Calculated properties

adsorption of CO on GaAs(100)-(2×2) with As–As dimers, each bonded to one H, molecularly adsorbed at 0.78 per nm² by ωB97M-V//r2SCAN+rVV10 (remark: not checked against measurements) → adsorption energy (negative if bound) -0.21 eV
amorphous indium-zinc oxide (1:3 In:Zn), Zn atom (bonded to 4 O; 3.81 Å from the defect) at an O vacancy (charge +2; the missing O was bonded to 1 In and 3 Zn; nearest metals Zn at 2.4 Å, In at 2.4 Å, Zn at 2.5 Å, Zn at 2.7 Å and Zn at 2.9 Å) by DFT-r2SCAN (remark: not checked against measurements; a learned potential made the glass; without the cell's charged background, about 0.2 eV higher per unit of positive charge; with the core hole its sign may differ) → initial-state Zn 1s binding-energy shift (relative to its element's mean in the defect-free film) 0.13 eV, initial-state Zn 1s binding-energy shift (relative to the same atom without the defect) 0.14 eV
SiH3N(CH3)2(a) → SiH2N(CH3)2(a) + H(a) on Si-terminated Mo3Si(110) predosed to a coverage of 5.9 I atoms/nm², slab cell with a surface area of 1.35 nm² by harmonic transition-state theory on RPBE//rev-vdW-DF2 (remark: the layer rearranges into a higher form than its reference, and a lower one may exist; getting through the layer probably has a higher barrier; may be too fast, as any rise to the separated fragments isn't counted) → log10 of the reaction probability per collision from the gas (300 °C, if the layer doesn't block it) -28.1
Si3N4/Al0.25Ga0.75N (polar faces), Si atom (bonded to 4 N at 1.73 to 1.80 Å; 1.8 Å from the defect's centre; 1.2 Å into the amorphous Si3N4 from the interface at the N face (000-1) of Al0.25Ga0.75N) at an N dangling bond (backed by two Ga and one Al) (charge +1; 0.6 Å into the Al0.25Ga0.75N from the interface at the N face (000-1) of Al0.25Ga0.75N) in a stack by HSE06 ΔSCF (remark: atoms' shifts narrowly missed their lab check; one small model of the interface; the defect has rebonded away from its first site; the frozen core made Si's shifts 12% too large in test molecules) → core-level Si 2p binding-energy shift (relative to the same atom without the defect) 0.72 eV
gas-phase reaction Hf(MeCp)2(CH3)2 + Si(OH)2(OSiH3)2 → Hf(OSi(OH)(OSiH3)2)(MeCp)2(CH3) + CH4, second reactant: a molecular model of a geminal silanol; surface modeled: silica by PBE0-D3(BJ)//ωB97X-D3(BJ) (remark: not checked against measurements) → reaction enthalpy at 298 K -211.9 kJ/mol
SiO2 model cluster SiF3-OSi(OH)3 at the first transition state of its silicon–oxygen bond cleavage by HF in aqueous medium, 4 further explicit waters, etchant at 1 mol/L, associative path; at this point: Si-F forms and H transfer by ωB97M-V/SMD//B3LYP-D4 → Si-O Wiberg bond order (bond to the leaving group) 0.78, intrinsic atomic orbital charge on the central Si 2.12 e, intrinsic atomic orbital charge on the leaving O -1.02 e, Si-F Wiberg bond order (forming bond) 0.10
amorphous Al2O3/amorphous InGaZnO4 heterostructure, O atom (bonded to 2 Ga at 1.78 to 1.95 Å and 1 Al at 1.94 Å; 3.9 Å from the defect's centre; 0.8 Å into the amorphous InGaZnO4 from the interface) at an O vacancy with added 2 H (charge +2; 1.7 Å into the amorphous InGaZnO4 from the interface) in a stack by r2SCAN ΔSCF on HSE06 geometries (remark: atoms' shifts narrowly missed their lab check; one small model of the interface) → core-level O 1s binding-energy shift (relative to the same atom without the defect) 0.96 eV
amorphous indium-gallium oxide (2:1 In:Ga), O atom (bonded to 2 In and 1 Ga; to 3 In and 1 Ga without the defect; 2.75 Å from the defect) at an O vacancy (charge +2; the missing O was bonded to 2 In and 1 Ga; nearest metals Ga at 2.0 Å, In at 2.0 Å, In at 2.5 Å, In at 3.4 Å and In at 3.4 Å) by HSE06 on r2SCAN geometries (remark: such values missed their lab check; a learned potential made the glass) → quadrupole coupling C_Q of ¹⁷O 5.74 MHz